[r2SCAN] Rb4IrO4 (space group C2/m, #12): ΔHf = -1.35 eV per atom